Computed values

We ran HSE06 on a neutral F vacancy (next to 8 F, 2 La, 1 Na and 1 Sr) in NaSrLaF6 in P3 (27-atom cell, from the pure elements) (remark: doubtful: it includes the strain energy of another functional's geometry) and found that its defect formation energy is 6.67 eV. We ran r2SCAN on a neutral missing sulfur atom (site 4 of 4) in Cd$_{5}$S$_{4}$Se$_{2}$Zn in P3m1 (36-atom cell, from the pure elements) and found that its defect formation energy is 2.94 eV. When neutral hydrogen in an interstitial position in AgAlIn$_{4}$Se$_{8}$ in P-42m (28-atom cell, from the pure elements) is calculated with r2SCAN (remark: doubtful: the cell, or its vacuum, may be too small for this result), the defect formation energy is 1.23 eV. When a neutral Se interstitial in Ge4SSe3 in Pm (32-atom cell, from the pure elements) is calculated with rVV10, the defect formation energy is 1.36 eV. When a neutral missing fluorine atom (5-fold site) in CrF$_{5}$Rb$_{2}$ in P4/mmm (32-atom cell, from the pure elements) is calculated with r2SCAN, the defect formation energy is 5.33 eV. We ran r2SCAN on a neutral missing antimony atom in BiCs$_{4}$Rb$_{2}$Sb in P-6m2 (32-atom cell, from the pure elements) and found that its defect formation energy is 2.93 eV. We ran vdW-DF on a neutral lanthanum-on-palladium antisite (site 1 of 3) in InLa$_{2}$Pd$_{4}$Zn$_{3}$ in P-4m2 (30-atom cell, from the pure elements) (remark: doubtful: it includes the strain energy of another functional's geometry) and found that its defect formation energy is 2.85 eV. We ran MACE-MPA-0 (machine-learned potential) on a neutral Se vacancy (site 7 of 9) in Pt5Se9Te in P3m1 (45-atom cell, from the pure elements) (remark: doubtful: it includes the strain energy of another functional's geometry) and found that its defect formation energy is 1.44 eV. We ran r2SCAN on neutral interstitial magnesium in Mg$_{6}$SrZn$_{4}$ in P-6m2 (33-atom cell, from the pure elements) and found that its defect formation energy is 1.74 eV. When a neutral Mg vacancy in Mg4As3 in I-43d (56-atom cell, Mg-rich) is calculated with HSE06 (remark: doubtful: it includes the strain energy of another functional's geometry), the defect formation energy is 2.54 eV. We ran r2SCAN on a neutral missing tin atom in La$_{6}$SbSn in P4/mmm (32-atom cell, from the pure elements) and found that its defect formation energy is 3.74 eV. We ran SevenNet-0 (machine-learned potential) on a neutral missing palladium atom (site 3 of 3) in CuGa$_{3}$La$_{2}$Pd$_{4}$ in P-4m2 (30-atom cell, from the pure elements) (remark: doubtful: it relaxed to a cell whose proportions differ from the given one's by over 8%) and found that its defect formation energy is 1.39 eV. We ran r2SCAN+D3(BJ) on neutral interstitial bromine in Br$_{6}$GeSbTl in P312 (27-atom cell, from the pure elements) and found that its defect formation energy is 0.51 eV. When a neutral palladium-on-bismuth antisite in Ag$_{2}$BiPd$_{5}$ in C2/m (32-atom cell, from the pure elements) is calculated with PET-OMAD-S (machine-learned potential), the defect formation energy is 1.30 eV. When a neutral missing sulfur atom in SSe$_{2}$Sr$_{3}$ in Immm (30-atom cell, from the pure elements) is calculated with PET-OMat-S (machine-learned potential), the defect formation energy is 4.74 eV. When a neutral missing silicon atom (site 3 of 11) in CGe$_{4}$Si$_{11}$ in Cm (32-atom cell, from the pure elements) is calculated with HSE06 (remark: doubtful: it includes the strain energy of another functional's geometry), the defect formation energy is 2.29 eV.